DFT results

| Formula | Symmetry | System | Method | Result |
|---|---|---|---|---|
| Co<sub>3</sub>In<sub>2</sub>B<sub>2</sub> | Cmmm, no. 65 | - | PBEsol | lowest ω<sub>opt</sub>(Γ) (< 0 if imaginary) 57.93 cm⁻¹ |
| NpFe<sub>2</sub>Si<sub>2</sub> | I4/mmm, no. 139 | under biaxial strain of +4.5% in the (001) plane, other dimensions fixed | PBEsol | density of electronic states g(E) within roughly 0.2 eV on either side of the Fermi level 2.187 states/eV per atom; spin polarization P close to the Fermi level 72.52 %; maximum site-projected spin moment 3.299 μ_B; elastic strain energy 65.37 meV/atom; half-trace of the in-plane stress tensor (compression negative) 15.06 GPa |